At the r2SCAN level, InCu2 (Fd-3m, #227) shows a cell parameter a of 7.055 Å.

According to r2SCAN, In(Si) in SiP2O7 (P2_1/c, #14) (1 out of 4) has a ΔE_sub of 5.49 eV.

At the optB86b-vdW level, ScHf2N3 (P-3m1) (remark: doubtful: it includes the strain energy of another functional's geometry) shows an E_f of -2.10 eV/atom.

At the r²SCAN-L level, S(Br) in OsCs2Cl5Br (I4mm, #107) (1 out of 4) shows a total spin magnetic moment of the cell of 9 Bohr magnetons and a maximum site-projected spin moment of 1.627 Bohr magnetons.

At the vdW-DF2 level, Sb(Sn) in SnGaBaH (P3m1, #156) (1 out of 9) (remark: doubtful: it includes the strain energy of another functional's geometry) shows a ΔE_sub of -0.24 eV.

At the r2SCAN level, CaCo6Sb4 (P-6m2) shows a cell parameter a of 7.189 Å and a cell length c of 4.039 Å.

According to HSE06, neutral V(Sr) (site 1 of 2) in Sr4N2BrI (R-3m, #166) (pure-element reservoirs, 32-atom supercell) (remark: doubtful: it includes the strain energy of another functional's geometry) has an E_f of 4.25 eV.

According to vdW-DF-C09, Tl2MgCl4 (100) (C2/m, #12) (slab thickness = 11.6 Å) (remark: doubtful: it includes the strain energy of another functional's geometry) has a γ_surf of 0.26 J/m^2.

According to r2SCAN, Ag substituting for Pd in Pd2B (Pnnm) (1 in 16) has a cell parameter a of 4.651 Å, a length of lattice vector b of 5.234 Å, a cell length c of 3.158 Å, a ⟨d_NN⟩ (dopant site, 3-fold coordination) of 2.282 Å and a volumetric strain based on volume per atom of 1.012 %.

According to r²SCAN+SOC, Sb substituting for Si (next to 6 Ni, 1 Ru and 6 Si) in RuNi3Si4 (R3) (1 in 16) (remark: doubtful: it includes the strain energy of another functional's geometry) has a ΔE_sub of 2.38 eV.

According to r2SCAN, neutral O(i) in GaAg14Ge (Amm2, #38) (supercell size: 32 atoms) has a maximum host-atom displacement of 0.483 Å.

According to r2SCAN, neutral V(Rh) in RhY2Mg (P4/mmm, #123) (supercell size: 32 atoms) has an average outward displacement of the defect's nearest neighbors of 0.003 Å and a maximum host-atom displacement of 0.024 Å.